Simulation summary

Within r²SCAN+U, Ba2H6NiO6 (space group P21/c) is found to have a mass-specific isochoric heat capacity at 298 K of 0.557 J g⁻¹ K⁻¹.

Within r²SCAN+rVV10, RbGeBr3 (space group Pna21) is found to have a mass-specific isochoric heat capacity at 298 K of 0.307 J g⁻¹ K⁻¹.

LiMo3O8Y (space group P3m1) was studied in r²SCAN+U, where its mass-specific isochoric heat capacity at 298 K equals 0.474 J g⁻¹ K⁻¹.

SrSbO2Cl (space group Cmcm) was studied in r2SCAN, where its mass-specific isochoric heat capacity at 298 K equals 0.386 J g⁻¹ K⁻¹.

KLi6O6Ta (space group R-3m) was studied in r2SCAN, where its mass-specific isochoric heat capacity at 298 K equals 0.702 J g⁻¹ K⁻¹.

CoO9Se3Sr2 (space group P-1) was studied in r²SCAN+U, where its mass-specific isochoric heat capacity at 298 K equals 0.477 J g⁻¹ K⁻¹.

K3Tb(PO4)2 (space group P21/m) was studied in r2SCAN, where its mass-specific isochoric heat capacity at 298 K equals 0.541 J g⁻¹ K⁻¹.

Within r²SCAN+rVV10, CdIn4Br6 (space group P4/mnc) is found to have a mass-specific isochoric heat capacity at 298 K of 0.258 J g⁻¹ K⁻¹.

Within r2SCAN, Ca4TiN4 (space group P-1) is found to have a mass-specific isochoric heat capacity at 298 K of 0.683 J g⁻¹ K⁻¹.

Within r²SCAN+rVV10, PSSe3Y (space group P-1) is found to have a mass-specific isochoric heat capacity at 298 K of 0.348 J g⁻¹ K⁻¹.

Within r²SCAN+rVV10, AlAs3In2 (space group I-4m2) is found to have a mass-specific isochoric heat capacity at 298 K of 0.289 J g⁻¹ K⁻¹.

Cl4K3NO3Zn (space group Pnma) was studied in r2SCAN, where its mass-specific isochoric heat capacity at 298 K equals 0.648 J g⁻¹ K⁻¹.

Within r²SCAN+U, gamma-F6Na2U is found to have a mass-specific isochoric heat capacity at 298 K of 0.500 J g⁻¹ K⁻¹.

CrGaSe3 (space group Pnma) was studied in r2SCAN, where its mass-specific isochoric heat capacity at 298 K equals 0.325 J g⁻¹ K⁻¹.

MnSSe4Zn4 (space group Imm2) was studied in r2SCAN, where its mass-specific isochoric heat capacity at 298 K equals 0.353 J g⁻¹ K⁻¹.

Within r²SCAN+rVV10, Ca2CuO2Br2 (space group I4/mmm) is found to have a mass-specific isochoric heat capacity at 298 K of 0.461 J g⁻¹ K⁻¹.